Calculated properties

Calculations on Zr<sub>2</sub>Fe<sub>8</sub>SiGe<sub>3</sub> (Amm2, no. 38) (ferromagnetically ordered) with HSE06 yield a theoretical energy gap of 0.00 eV.

With r2SCAN0, we obtain for CAuClSe (Cmcm, no. 63) (-1.5% biaxial strain in (010), no Poisson relaxation) a theoretical energy gap of 3.78 eV.

Calculations on MgLa<sub>2</sub> (I4/mmm, no. 139) with HSE06 yield a theoretical energy gap of 0.00 eV.

With HSE06, we obtain for Si<sub>3</sub>C<sub>2</sub>Sn (P3m1, no. 156) (biaxially strained by -0.75% in the (0001) plane) a theoretical energy gap of 0.00 eV.

With HSE06, we obtain for CsMg<sub>2</sub>Cd<sub>2</sub>As<sub>3</sub> (Pmmm, no. 47) a theoretical energy gap of 1.34 eV.

With GW (G₀W₀@r2SCAN), we obtain for RbLiAg<sub>2</sub>Se<sub>2</sub> (C2/m, no. 12) a theoretical energy gap of 3.52 eV.

With HSE03, we obtain for Ir<sub>7</sub>NiGe<sub>4</sub> (C2/m, no. 12) a theoretical energy gap of 0.00 eV.

With r2SCAN, we obtain for Ti<sub>2</sub>Pd<sub>7</sub> (C2/m, no. 12) (at the lattice parameters of Ti<sub>2</sub>Ni<sub>7</sub>) a theoretical energy gap of 0.00 eV.

With r2SCANh, we obtain for NaZn<sub>2</sub>AlSe<sub>4</sub> (Aem2, no. 39) a theoretical energy gap of 2.29 eV.

Calculations on MgCaSTe (Amm2, no. 38) (at the lattice parameters of MgCdSTe) with MS-B86bl yield a theoretical energy gap of 1.65 eV.

Calculations on chalcopyrite ZnSnP<sub>2</sub> (I-42d, no. 122) (+3% biaxial strain in (110), no Poisson relaxation) with PBE0 yield a theoretical energy gap of 1.84 eV. Measurements on unstrained ZnSnP2 (chalcopyrite, I-42d) find a band gap of 1.66 eV (at Γ).

Calculations on Mn5In2Al (I4/mmm) with HSE06 yield a theoretical energy gap of 0.00 eV.

Calculations on CuAu-type NbIr with PBEsol+DMFT yield a theoretical energy gap of 0.00 eV. Experimentally, NbIr (phase not stated) has a band gap of 0 eV (a metal, no gap).

With vdW-DF-cx, we obtain for Sc2O3 (C2/m) (+1.2% shear strain between [001] and [010]) a theoretical energy gap of 3.75 eV. When unstrained Sc2O3 (cubic, Ia-3) is measured, the band gap is 6.0 eV.

Calculations on Zn<sub>3</sub>SeTe<sub>2</sub> (C222, no. 21) (biaxially strained by -0.75% in the (001) plane) with HSE06 yield a theoretical energy gap of 1.24 eV.

With HSE06, we obtain for Li<sub>2</sub>CdPbO<sub>4</sub> (P2/m, no. 10) a theoretical energy gap of 2.02 eV.

Calculations on PPbF<sub>7</sub> (P-1, no. 2) with rVV10 yield a theoretical energy gap of 5.28 eV.

Calculations on BeHg<sub>3</sub>S<sub>4</sub> (P-43m, no. 215) (external pressure of 1 GPa) with DSH yield a theoretical energy gap of 1.45 eV.

Calculations on NbAu<sub>2</sub> (P6/mmm, no. 191) (-4.5% biaxial strain in (11-20), no Poisson relaxation) with LDA yield a theoretical energy gap of 0.00 eV.

With GW (G₀W₀@HSE06), we obtain for Sc<sub>2</sub>Si<sub>4</sub>O<sub>11</sub> (P-1, no. 2) (-0.8% uniaxial strain parallel to [100]) a theoretical energy gap of 7.68 eV.

With HSE12s, we obtain for C4N5S3 (P-1) a theoretical energy gap of 0.00 eV.

With HSE06, we obtain for cubic CaSiO<sub>3</sub> perovskite (Pm-3m, no. 221) (biaxially strained by -2.25% in the (001) plane) a theoretical energy gap of 6.14 eV.

Calculations on SrZn<sub>2</sub>O<sub>3</sub> (Immm, no. 71) with HSE06 yield a theoretical energy gap of 2.98 eV.

With PBE0-1/3, we obtain for ZrTeSe4 (C2/m) a theoretical energy gap of 2.05 eV.